First-principles data

* m-ZrO2, defect pair of an interstitial fluorine atom and a substitutional fluorine impurity at the oxygen site, charge -1, spin 1/2, on the O site with 3 Zr at a mean 2.09 Å, about C1 symmetry, nucleus: Zr with 7 O at 2.07 to 2.32 Å, 3.37 Å from the atom with the most spin: HSE06 hybrid DFT (remark: hardly checked against measurements for such a metal; much of the isotropic part may be the PAW potential's error; the isotropic part is numerically unsure by about 3 MHz; the orbital term is left out, and may be large; the isotropic part lacks core polarization) ⁹¹Zr hyperfine interaction tensor eigenvalue closest to zero 11.6 MHz, ⁹¹Zr hyperfine interaction tensor eigenvalue of second-largest magnitude 15.7 MHz, zirconium-91 principal hyperfine coupling (largest in magnitude) 20.4 MHz